{"formula": "otherwise clean Si(001)-2×1, with its top layer of Ge", "case": "reaction GeCl3* → GeCl2* + Cl* (decomposition of an adsorbed fragment; the group's Cl moves to a surface Ge atom that is two bonds from its site, and its Ge atom bonds to a surface Ge atom that is two bonds from its site) at the two atoms of one dimer (Ge-GeCl3 and Ge-Cl), 2.36 nm² cell", "xc": "rev-vdW-DF2//r2SCAN+rVV10", "remark": "not checked against measurements; a state with two lone dangling bonds may have a lower, spin-polarized form", "reaction energy [eV]": 0.06}
{"formula": "pristine Mo(110) slab", "case": "band of the antisymmetric deformation of CH3 bonded to Al (mixed with the antisymmetric deformation of CH3 bonded to Al and Mo; 2 modes per cell) at the reacting site after the step AlMe3 → AlMe2* + Me*, 1.1 nm² cell", "xc": "r2SCAN+rVV10", "remark": "such values missed their lab check in r2SCAN+rVV10; the product may have lower forms", "harmonic band position averaged over modes with intensities as weights [cm⁻¹]": 1427, "harmonic wavenumber with deuterium substituted for hydrogen [cm⁻¹]": 1035}
{"formula": "amorphous mixed oxide of indium, gallium and zinc in the atomic proportions 4:1:1", "case": "O atom (bonded to 2 In and 1 Ga; 3.09 Å from the defect) at an O vacancy (charge +2; the missing O was bonded to 2 In and 1 Zn; nearest metals In at 2.3 Å, Zn at 2.4 Å, In at 2.6 Å, Zn at 2.9 Å and In at 3.1 Å)", "xc": "r2SCAN", "remark": "such values missed their lab check; a learned potential made the glass", "¹⁷O C_Q [MHz]": 4.85, "electric field gradient asymmetry parameter": 0.56}
{"formula": "the reaction NiCl2* → NiCl* + Cl* on Ni/Si-terminated NiSi(111) precovered with 2.6 Si per nm²", "case": "1.16 nm² cell", "xc": "rev-vdW-DF2", "d(Ni–Cl) at the transition state for the bond being cleaved [Å]": 2.86, "magnitude of the imaginary vibrational wavenumber at the saddle point, slab kept rigid [cm⁻¹]": 71, "Q_ads^TS (Bader, net) [e]": -1.47, "ZPVE correction to the forward barrier height [eV]": -0.01}
{"formula": "amorphous Ga-Zn oxide (Ga:Zn = 1:5)", "case": "Zn atom (bonded to 4 O; to 5 O without the defect; 2.02 Å from the defect) at an O vacancy (charge +2; the missing O was bonded to 1 Ga and 2 Zn; nearest metals Zn at 2.0 Å, Zn at 2.7 Å, Ga at 2.7 Å, Zn at 2.8 Å and Zn at 3.0 Å)", "xc": "r2SCAN", "remark": "not checked against measurements; a learned potential made the glass; includes a lasting rearrangement of the glass; without the cell's charged background, about 0.2 eV higher per unit of positive charge; with the core hole its sign may differ", "initial-state Zn 1s core-level shift (CLS) from the mean Zn binding energy in the defect-free film [eV]": 0.48, "Zn 1s binding energy shift in the initial-state approximation, relative to the same atom without the defect [eV]": 0.65}
{"formula": "Ni3Si", "sg": "Pm-3m", "case": "Cl migration by the interstitial mechanism, under 1 bar each of HCl and H2, as if the solution stayed dilute and no compound formed", "xc": "RPBE + harmonic transition-state theory on rescaled r2SCAN geometries and vibrations", "remark": "not checked against measurements; the small cell strains the interstitial, raising its energy; the small cell strains the saddle, raising its energy; reaching this path from the most stable site may cost more", "log₁₀[Φ/(atoms m⁻¹ s⁻¹)] at 100 °C": -80.0, "log₁₀[Φ/(atoms m⁻¹ s⁻¹)] at 400 °C": -36.7, "log₁₀[Φ/(atoms m⁻¹ s⁻¹)] at 800 °C": -16.5}
{"formula": "rearranged form of bare monoclinic ZrO2(001), after replacing 8.4 O per nm² by S", "case": "reaction O(surface) + 1/2 S2(g) → S(surface) + 1/2 O2(g), 1.07 nm² cell", "xc": "rev-vdW-DF2//r2SCAN+rVV10", "remark": "not checked against measurements; a rebuilt layer, which a real surface needn't reach", "mean differential reaction energy over the range from zero to this coverage [eV]": 1.88}
{"formula": "reaction Ir(CH2CHCHCH2)Cp(g) + 4/3 O3(g) → Ir(s) + CpH(g) + 5/6 CH2CHCHCH2(g) + 2/3 CO2(g) + 4/3 O2(g)", "xc": "rev-vdW-DF2", "remark": "this method missed its lab check, putting depositions too far uphill", "reaction energy without zero-point or thermal corrections [eV]": -5.09, "thermodynamic driving force as ΔG of reaction at 200 °C, each gas at 1 bar [eV]": -6.31, "thermodynamic driving force as ΔG of reaction at 300 °C, each gas at 1 bar [eV]": -6.56, "thermodynamic driving force as ΔG of reaction at 400 °C, each gas at 1 bar [eV]": -6.81}
{"formula": "gaseous Ti(NH2)Cl3", "xc": "ωB97X-D3(BJ)", "μ [D]": 3.14}
{"formula": "β-Si3N4(0001) with 6.0 Si-H and 6.0 NH per nm²", "case": "etch step (*N)2(*NH)SiH + HF(g) → (*N)2(*NH)SiF + H2(g) (HF replacing H), 1.50 nm² cell", "xc": "transition-state theory on RPBE//r2SCAN+rVV10", "remark": "r2SCAN+rVV10 missed its lab check on barriers", "log10 reaction rate (s⁻¹ per free site, from gas, 1 Torr, 25 °C)": -20.9, "log10 reaction rate (s⁻¹ per free site, from gas, 1 Torr, 250 °C)": -10.8, "log10 reaction rate (s⁻¹ per free site, from gas, 1 Torr, 600 °C)": -5.3}
{"formula": "amorphous mixed oxide of indium, gallium and zinc in the atomic proportions 2:3:1", "case": "O atom (neighbours Ga at 1.89 Å (which has 4 O), Zn at 1.98 Å (4 O), In at 2.13 Å (4 O), Ga at 2.18 Å (5 O); 3.51 Å from the defect) at an O vacancy holding one H (charge 0; as H on metal; the missing O was bonded to 2 In and 2 Ga; nearest metals Ga at 2.0 Å, In at 2.1 Å, Ga at 2.2 Å, In at 2.2 Å and Zn at 3.4 Å)", "xc": "LAK on r2SCAN geometries", "remark": "not checked against measurements; a learned potential made the glass; it may ionize in a larger cell; this form is never the stable one in HSE06", "A_iso(¹⁷O) [MHz]": -87.0, "smallest-magnitude principal component of the oxygen-17 hyperfine interaction [MHz]": -78.0, "intermediate-magnitude principal component of the oxygen-17 hyperfine interaction [MHz]": -78.0, "largest-magnitude principal value of the ¹⁷O hyperfine tensor [MHz]": -105}
{"formula": "encounter complex for gas-phase conversion of WO(CH3)3F and Al(CH3)3 into WO(CH3)4 and Al(CH3)2F by ligand exchange", "case": "singlet", "xc": "r2SCAN-D4//ωB97X-D3(BJ)", "remark": "not checked against measurements", "298 K enthalpy referenced to the isolated reactants [kJ/mol]": -80.8}
{"formula": "otherwise clean GaAs(001)-β2(2×4) surface", "case": "reaction PH3(g) + CH3* → PH2* + CH4(g) (exchange with a surface group; the molecule's H atom bonds to the surface group's C atom, and the rest of the molecule stays on the surface) at a surface Ga atom at the trench's edge, a neighbouring As bears H, 2.55 nm² cell", "xc": "HSE06-D3(BJ)//r2SCAN+rVV10", "remark": "not checked against measurements", "reaction energy from separated reactants to separated products [eV]": -0.30, "energy change from the separated reactants to the separated products, at the energetically preferred site found [eV]": -0.83, "reaction energy to the adsorbed product state, referenced to the separated reactants, before desorption [eV]": -0.57, "E_des (product) [eV]": 0.27}
{"formula": "bare θ-TaN(0001), ending in Ta", "case": "surface Ta atom (bonded to 3 N, and to Cl of the adsorbate; level with the adsorbate-free surface's top heavy atom; one of 2 alike) beside reacted SiMe3Cl (split into C2H6Si (on Ta), CH3 (on Ta) and Cl (on Ta)), coverage 1.12 per nm²", "xc": "PBEsol ΔSCF on r2SCAN+rVV10 geometries", "remark": "its lab check passed, but had no case like this; the surface is metastable, as it has a lower form; other products may be lower", "Ta 4f7/2 binding energy shift relative to the substrate peak [eV]": -0.62}
{"formula": "fluorinated (-111)-oriented surface of monoclinic-phase HfO2 with fluorine at 18.3 atoms per square nanometre", "case": "one impact of a neutral 25 eV Ne atom, incident along the normal, on a line that passes 1.14 Å from F 1.0 Å above the top and 1.30 Å from Hf 0.5 Å below the top, slab at 0 K, depths below the host's highest atom, negative above it", "xc": "r2SCAN molecular dynamics", "remark": "one trajectory, not a mean", "projectile depth after 0.8 fs [Å]": -3.50, "projectile depth after 5 fs [Å]": -2.85, "projectile depth after 9.3 fs [Å]": -2.20, "projectile depth after 13.9 fs [Å]": -1.57, "projectile depth after 19.1 fs [Å]": -0.98, "projectile depth after 24.7 fs [Å]": -0.42}
{"formula": "regular Ga-O bond near the interface of SiO2 on the polar faces of GaN", "case": "0.0 Å into the GaN from interface 1, the Ga face, (0001), of GaN against SiO2, total charge 0, reaction: Ga-O + H2O → Ga-OH + H-O", "xc": "HSE06", "remark": "one path at one site in one model; not checked against measurements", "forward activation energy [eV]": 0.14}
{"formula": "H-doped anatase TiO2 (I41/amd) with 1.56% of the O sites substituted (9.1×10²⁰ cm⁻³)", "case": "periodic array of neutral dopants, at the undoped r2SCAN lattice, no spin-orbit coupling", "xc": "LAK on r2SCAN geometries", "remark": "not checked against measurements", "Fermi-surface band velocity as a fraction of the undoped band's, corrected for folding by the dopant superlattice": 0.93, "unfolded-band spectral weight at kF [%]": 96, "H band character at EF [%]": 0.0, "contribution of the replaced host atom to the band at the Fermi surface before doping [%]": 0.0}
{"formula": "amorphous Ga-Zn oxide (Ga:Zn = 1:1)", "case": "O atom (bonded to 1 Ga and 2 Zn; 3.42 Å from the defect) at an O vacancy (charge +2; the missing O was bonded to 1 Ga and 3 Zn; nearest metals Ga at 2.2 Å, Zn at 2.7 Å, Zn at 2.8 Å, Zn at 2.8 Å and Zn at 3.1 Å)", "xc": "LAK on r2SCAN geometries", "remark": "such values missed their lab check; a learned potential made the glass; includes a lasting rearrangement of the glass", "¹⁷O C_Q [MHz]": 3.40}
{"formula": "a-InGaZnO4 (cooling rate 3 K/ps)", "case": "In atom (bonded to 6 O at 2.09 to 2.33 Å), defect-free, quenched sample 6", "xc": "LAK on r2SCAN geometries", "remark": "such values missed their lab check, which had only other elements; a learned potential made the glass", "¹¹⁵In C_Q [MHz]": 217}
{"formula": "clean β-Ga2O3 (010) surface", "case": "ordered monolayer of the sulfonic acid C4H10O3S (R-SO3H → RSO3* + H*, R = butyl, H* on a surface anion)", "xc": "r2SCAN+rVV10 on rev-vdW-DF2 geometries", "remark": "this kind of calculation missed its lab check", "optimal packing density among 1.46, 2.91 and 4.37 (lowest energy per molecule) [molecules/nm²]": 1.46}
{"formula": "gaseous SiCl2(NH2)", "case": "name: amidodichlorosilicon", "xc": "G0W0@ωB97X-D3(BJ)//ωB97X-D3(BJ)", "remark": "not checked against measurements", "binding energy of the occupied level numbered 1 from the HOMO, degenerate sets counted once [eV]": 8.5, "binding energy of the occupied level numbered 2 from the HOMO, degenerate sets counted once [eV]": 11.0, "binding energy of the occupied level numbered 3 from the HOMO, degenerate sets counted once [eV]": 11.4, "binding energy of the occupied level numbered 4 from the HOMO, degenerate sets counted once [eV]": 12.0, "binding energy of the occupied level numbered 5 from the HOMO, degenerate sets counted once [eV]": 12.4, "binding energy of the occupied level numbered 6 from the HOMO, degenerate sets counted once [eV]": 12.6}
{"formula": "Cl diffusion along the coincidence interface of W(001) with TiN(001)", "case": "matched at 8:9 surface cells, rotated by 45°, TiN strained by -0.2% and -0.2%", "xc": "PBEsol", "remark": "the same calculation in r2SCAN missed its lab check; an idealized interface", "Ea along [010], with any defect formation energy included [eV]": 2.77}
{"formula": "α-quartz silica", "case": "vacancy–magnesium defect pair (VO–MgSi), net spin 0 μB at charge 0 and 1 μB at charge -1, in a metastable form at charge 0", "xc": "HSE06", "remark": "it has rearranged away from the named sites; the carrier changes its orbital on the way; one vibration describes it poorly; such barriers missed their lab check, and real ones can be far lower", "electron capture barrier from Marcus theory (initial charge state 0) [eV]": 0.09, "classical barrier to hole trapping by the defect in charge state -1, from configuration-coordinate curves [eV]": 1.00, "activation barrier for capture of a hole at charge -1, Marcus model [eV]": 0.23}
{"formula": "amorphous mixed oxide of indium, gallium and zinc in the atomic proportions 1:3:6", "case": "O atom (neighbours Ga at 1.84 Å (which has 4 O), Zn at 1.87 Å (4 O), Ga at 1.93 Å (3 O); 2.63 Å from the defect) at an O vacancy holding one H (charge -1; as H on metal; the missing O was bonded to 2 Ga and 2 Zn; nearest metals Zn at 1.8 Å, Zn at 2.2 Å, Ga at 2.7 Å, Ga at 3.1 Å and Ga at 3.4 Å)", "xc": "LAK ΔSCF on r2SCAN geometries", "remark": "not checked against measurements; a learned potential made the glass; it may ionize in a larger cell; metals trap two of the electrons, and in HSE06 such forms are almost never as stable as charge +1; without the cell's charged background, about 0.2 eV higher per unit of positive charge", "core-electron binding energy shift ΔCEBE of O 1s from the O mean in the defect-free film [eV]": -0.02}
{"formula": "amorphous Ga-Zn oxide (Ga:Zn = 5:1)", "case": "Ga atom (bonded to 5 O; 3.93 Å from the defect) at an O vacancy (charge 0; the missing O was bonded to 3 Ga; nearest metals Ga at 1.5 Å, Ga at 1.7 Å, Ga at 2.4 Å, Ga at 3.1 Å and Ga at 3.4 Å)", "xc": "r2SCAN", "remark": "such values missed their lab check; a learned potential made the glass", "NQCC C_Q for Ga-71 [MHz]": -27.5, "electric field gradient asymmetry parameter": 0.10}
{"formula": "MoF6* → MoF5* + F* on tetragonal MoSi2(112), Si-terminated, 3.2 N(CH3)2 nm⁻² precoverage", "case": "1.24 nm² cell", "xc": "rev-vdW-DF2", "remark": "the saddle is mainly another motion than the bond's breaking", "d(Mo–F) at the transition state for the bond being cleaved [Å]": 2.25, "magnitude of the imaginary vibrational wavenumber at the saddle point, slab kept rigid [cm⁻¹]": 34, "Q_ads^TS (Bader, net) [e]": -1.86, "ZPVE correction to the forward barrier height [eV]": 0.00}
{"formula": "LaAlO3 in the amorphous state", "case": "reaction Al-O + NH3 → Al-NH2 + H-O of one molecule with one Al-O bond, at one 1.78 Å bond picked for a low transition state, with the attacked Al bonded to 4 O, and the leaving O to 2 Al and 2 La at angles of 99°, 109° and 136° to the bond", "xc": "transition-state theory on r2SCAN+rVV10", "remark": "not checked against measurements; a learned potential made the glass; other bonds change too; the search is unsure in glasses with a metal; includes a lasting rearrangement of the glass; no tunnelling or back reaction", "log₁₀ k_eff (effective rate per bond in s⁻¹, equilibrium with 1 bar gas, 400 °C)": 1.2, "log₁₀ k_eff (effective rate per bond in s⁻¹, equilibrium with 1 bar gas, 900 °C)": 2.8}
{"formula": "H/Si(100)-(2×1) at 1 ML coverage (one H on each dimerized Si)", "case": "band of the bend of CH bonded to two C (mixed with the C-C stretch of CH bonded to two C; the 4th highest in wavenumber of 9 such; one mode per cell) at the reacting site after the step Si-H* + SiPh(OMe)3 → Si-SiPh(OMe)2* + MeOH, 1.2 nm² cell", "xc": "PBEsol", "remark": "not checked against measurements; the product may have lower forms", "IR intensity per cell with the field normal to the surface [km/mol]": 0.5}
{"formula": "germanium solute at the Σ11[1-10](113) symmetrical tilt grain boundary in face-centered cubic copper", "case": "substituting on the most open Cu site, one solute atom per 0.85 nm²", "xc": "r2SCAN", "remark": "this method missed its lab check", "segregation energy relative to a substitutional site in bulk Cu (negative = favorable segregation) [eV]": -0.14}
{"formula": "KTaO3", "sg": "Pm-3m", "case": "cleavage on the (100) plane, cubic perovskite structure, cut between atomic planes 2.00 Å apart, with K and O outermost on one side and Ta and O on the other", "xc": "HSE06 on r2SCAN geometries", "remark": "not checked against measurements; may depend on the slab's thickness", "relaxed W_sep (1×1 cell, total for the two surfaces) [J/m^2]": 2.31}
{"formula": "Al(CH3)2Cl* → Al(CH3)Cl* + CH3* on Al-terminated RuAl(100) with 6.5 CH3 nm⁻² preadsorbed", "case": "1.07 nm² cell", "xc": "harmonic transition-state theory on optB88-vdW//rev-vdW-DF2", "remark": "the same calculation in rev-vdW-DF2 missed its lab check on clean surfaces' barriers; the saddle has no imaginary mode on a rigid slab; the layer rearranges into a higher form than its reference, and a lower one may exist; may be too fast, as any rise to the separated fragments isn't counted", "log10(reaction probability per collision from the gas) at 300 °C, site blocking by the layer ignored": -14.8}
{"formula": "the second transition state in the aqueous cleavage of the Ge-Ge bond of GeH2(GeH3)-GeH3 (a cluster model of germanium) by OH⁻", "case": "6 further explicit waters, etchant at 1 mol/L, direct path with no adduct; at this point: H transfer", "xc": "ωB97M-V/SMD//B3LYP-D4", "IAO net charge q(Ge) of the central atom [e]": 0.67, "charge of the departing Ge atom in the intrinsic atomic orbital basis [e]": -0.02}